First-principles data

orthorhombic SrAg2SiS4 (I222) by HSE → calculated E_gap 1.7 eV [observed: SrAg2SiS4 (tetragonal, I-42m): band gap = 2.08 eV]
monoclinic FeCa2N2 (C2/m) by r²SCAN → formation enthalpy -0.9 eV/atom